Task: estimate the DFT (r2SCAN) result for HfAuAgLi2S4 in I222 (remark: without LO-TO splitting).
Answer: highest phonon wavenumber at q = 0 (without LO–TO splitting) 379 cm-1